First-principles data

Q: What does PET-OMat-S (machine-learned potential) give for GeSb<sub>2</sub>SeTe<sub>3</sub> [#44]?
A: The volume is 32 Å³ per atom.

Task: estimate the DFT (PBE) result for intermetallic MgDy<sub>4</sub>Ni [#216].
Answer: volume 26 Å³ per atom